Simulation summary

TaNb2 (space group Fd-3m) was studied in WC, where its ΔH_f equals 0.15 eV per atom.

hexagonal tungsten vanadium nitride WVN2 (space group P-6m2) was studied in PET-OMAD-S (machine-learned potential), where its ΔH_f equals -0.94 eV per atom.

Within WC, cubic intermetallic TaWMoRh (space group F-43m) (remark: doubtful: it includes the strain energy of another functional's geometry) is found to have a ΔH_f of -0.04 eV per atom.

In experiments on LaTe (Fm-3m), the formation enthalpy is -279.2 kJ/mol (298 K, Knudsen effusion mass spectrometry). Within PBE, rock-salt LaTe (space group Fm-3m) is found to have a ΔH_f of -1.57 eV per atom.

trigonal magnesium lead tin selenide MgPbSnSe3 (space group P3m1) was studied in PBEsol, where its ΔH_f equals -0.71 eV per atom.

hexagonal tungsten molybdenum nitride WMoN2 (space group P-6m2) was studied in RPBE, where its ΔH_f equals -0.06 eV per atom.

tetragonal tungsten vanadium carbide WVC2 (space group P-4m2) was studied in SCAN, where its ΔH_f equals 0.27 eV per atom.

Within r2SCAN, trigonal NbHf2CN2 (space group P-3m1) is found to have a ΔH_f of -1.42 eV per atom.